DFT results

the sulfur adatom defect on an unsupported 2H-WS2 monolayer with 2% in-plane biaxial tensile strain was studied in r2SCAN+rVV10, where its favored charge state with the Fermi energy at the gap centre equals 0.00 e. Within r2SCAN+rVV10, 2% biaxially compressed free-standing ML 2H-WSe2 containing one N_Se defect is found to have a favored charge state with the Fermi energy at the gap centre of -1 e. Within dielectric-dependent range-separated hybrid r2SCAN, 2H-MoS2 (monolayer, free-standing), defect: O2_S is found to have a favored charge state with the Fermi energy at the gap centre of 0.00 e and a sole thermodynamically stable charge of 0.00 e. Within r2SCAN+rVV10, Te-substitutional H in freestanding ML 2H-MoTe2 is found to have a favored charge state with the Fermi energy at the gap centre of 0.00 e. interstitial Si inside the layer in free-standing monolayer 2H-MoSe2 was studied in HSE06, where its favored charge state with the Fermi energy at the gap centre equals 0.00 e and its sole thermodynamically stable charge equals 0.00 e.